Relaxed structures from a DFT study of Si on C's site next to Si on C's site in SiC (P63mc); 4H polytype, on the hexagonal site of C and the hexagonal site of C

They can include metastable forms, forms that only their symmetry keeps from distorting, and reference structures, such as a clean host or a free molecule. Many lattices were held, and may come from another functional. Learned potentials proposed many of the starting structures, and made any amorphous part.

A supercell with the defect (78 C and 82 Si atoms, charge +1, net moment 1 μB), relaxed in HSE06:
160
Lattice="-6.1558 10.6622 0 7.6948 -2.6655 -10.0772 -12.3116 -5.3311 0" pbc="T T T"
Si -1.525 -2.657 -10.071
Si 0.039 -0.004 -10.076
Si -1.454 2.672 -10.071
Si 0.036 -5.138 -9.98
Si -6.405 -0.118 -9.976
Si -2.891 -0.063 -9.978
Si -7.925 2.51 -9.977
Si -4.243 2.882 -9.766
C -6.149 -5.324 -8.205
C -3.068 -5.328 -8.203
C -7.707 -2.663 -8.199
C -4.61 -2.653 -8.202
C -1.537 -2.662 -8.181
C 1.533 -2.661 -8.193
C 4.612 -2.661 -8.199
C -9.266 -0.017 -8.186
C 0 -0.002 -8.184
C 3.076 0.001 -8.198
C -10.781 2.655 -8.2
C -1.531 2.665 -8.175
C 1.534 2.658 -8.186
C -3.079 5.339 -8.184
C -0.011 5.327 -8.187
C -6.198 -0.017 -8.123
C -3.05 -0.004 -8.12
C -7.734 2.639 -8.124
C -6.15 5.359 -8.123
C -4.565 2.697 -7.993
Si -4.607 -6.225 -7.595
Si -3.079 -3.553 -7.562
Si -6.156 -3.538 -7.594
Si 1.538 -0.889 -7.567
Si 4.616 -0.884 -7.586
Si 3.072 1.773 -7.566
Si -3.085 7.119 -7.566
Si -0.011 7.106 -7.569
Si -0.003 -3.529 -7.519
Si -7.735 -0.899 -7.53
Si -4.622 -0.891 -7.546
Si -1.519 -0.9 -7.515
Si -9.265 1.749 -7.531
Si -6.168 1.772 -7.528
Si -3.03 1.765 -7.467
Si 0.008 1.771 -7.545
Si -7.704 4.441 -7.548
Si -1.54 4.447 -7.545
Si 1.518 4.43 -7.547
Si -4.607 4.493 -7.471
C -7.696 -6.217 -5.702
C -9.238 -3.555 -5.676
C -3.082 -3.554 -5.667
C -6.154 -3.524 -5.718
C -10.785 -0.894 -5.653
C -7.714 -0.875 -5.66
C -4.617 -0.88 -5.656
C 1.522 -0.898 -5.684
C -12.319 1.776 -5.678
C -9.235 1.756 -5.661
C 0.001 1.773 -5.651
C -10.749 4.432 -5.719
C -7.693 4.439 -5.658
C -1.545 4.444 -5.651
C -3.099 7.105 -5.684
C -1.535 -0.896 -5.635
C -6.153 1.781 -5.645
C -3.056 1.772 -5.604
C -4.617 4.464 -5.608
C -6.168 7.115 -5.641
Si -6.125 -5.31 -5.172
Si -4.619 -2.658 -5.052
Si -7.697 -2.643 -5.09
Si 3.058 -0.014 -5.094
Si -10.758 2.655 -5.091
Si -9.232 5.329 -5.052
Si -1.564 7.992 -5.094
Si -10.771 -2.67 -5.035
Si -1.548 -2.668 -5.024
Si -9.246 -0.005 -5.029
Si -6.161 0.004 -5.037
Si -3.073 -0.005 -5.016
Si 0.001 -0.003 -5.031
Si -7.697 2.662 -5.038
Si -4.611 2.671 -5.021
Si -1.524 2.671 -5.013
Si -6.165 5.338 -5.019
Si -3.076 5.343 -5.021
Si -0.005 5.336 -5.036
Si -4.628 7.997 -5.041
C -12.253 5.366 -3.333
C -9.264 -5.356 -3.219
C -4.617 -2.657 -3.156
C -7.688 -2.631 -3.219
C -6.156 0.005 -3.151
C -13.886 2.654 -3.219
C -10.74 2.655 -3.22
C -7.693 2.663 -3.151
C -9.228 5.328 -3.156
C -4.634 7.987 -3.157
C -10.766 -2.669 -3.141
C -12.311 0.01 -3.142
C -9.234 0 -3.143
C -3.078 0.001 -3.137
C -0.002 -0.005 -3.146
C -4.614 2.668 -3.141
C -1.528 2.673 -3.134
C -6.164 5.327 -3.141
C -3.078 5.337 -3.141
C -7.707 7.991 -3.141
Si -7.672 -4.451 -2.826
Si -12.307 3.579 -2.826
Si -10.757 6.23 -2.553
Si -10.773 -4.451 -2.528
Si -12.302 -1.77 -2.513
Si -9.223 -1.778 -2.533
Si -6.154 -1.769 -2.535
Si -3.078 -1.769 -2.516
Si -13.855 0.896 -2.526
Si -10.768 0.9 -2.533
Si -7.693 0.89 -2.523
Si -4.616 0.894 -2.519
Si -1.538 0.893 -2.518
Si -15.414 3.541 -2.538
Si -9.226 3.553 -2.534
Si -6.154 3.551 -2.518
Si -3.074 3.557 -2.517
Si -7.691 6.218 -2.515
Si -4.626 6.212 -2.52
Si -6.169 8.88 -2.522
Si -12.395 3.653 -0.651
Si -13.808 6.096 -0.65
C -10.832 -4.452 -0.627
C -12.296 -1.765 -0.623
C -9.233 -1.761 -0.628
C -6.12 -1.726 -0.629
C -13.883 0.846 -0.625
C -10.756 0.884 -0.628
C -7.689 0.892 -0.625
C -4.611 0.905 -0.626
C -1.551 0.905 -0.627
C -15.547 3.464 -0.626
C -6.14 3.544 -0.624
C -3.076 3.541 -0.627
C -9.169 3.564 -0.627
C -7.653 6.224 -0.621
C -4.635 6.18 -0.628
C -10.605 6.317 -0.639
C -9.217 8.927 -0.624
C -6.202 8.88 -0.629
Si -13.842 -2.657 -0.012
Si -10.769 -2.671 -0.006
Si -12.312 0.01 -0.004
Si -6.139 0.036 -0.004
Si -3.077 0.025 -0.007
Si -0.048 -0.008 -0.01
Si -4.608 2.666 -0.007
Si -6.149 5.308 0.001
Si -3.103 5.297 -0.009
Si -4.723 7.935 0
Si -7.712 7.997 0
Si -10.729 8.069 0.001
